Computed values

1. BaZn3Si (P4/nmm): SevenNet-0 (machine-learned potential) (remark: doubtful: it relaxed to a cell whose proportions differ from the given one's by over 8%) elastic stiffness c44 14.79 GPa, ν (Hill average) 0.366, isotropic aggregate VP 3.188 km/s, transverse sound velocity vt of the polycrystalline aggregate 1.464 km/s, θD from elastic constants 175.4 K
2. rhombohedral Co2PtGe4 (R-3m, rhombohedral): MACE-MPA-0 (machine-learned potential) elastic stiffness c44 74.82 GPa, ν (Hill average) 0.356, isotropic aggregate VP 4.752 km/s, transverse sound velocity vt of the polycrystalline aggregate 2.247 km/s, θD from elastic constants 303.0 K
3. trigonal GeGaSbSe (P3m1, trigonal): BEEF-vdW elastic stiffness c44 5.23 GPa
4. MnTaNb (P3m1), on the lattice of TiTaNb: MACE-MPA-0 (machine-learned potential) elastic stiffness c44 39.90 GPa, ν (Hill average) 0.256, isotropic aggregate VP 2.915 km/s, transverse sound velocity vt of the polycrystalline aggregate 1.670 km/s, θD from elastic constants 211.5 K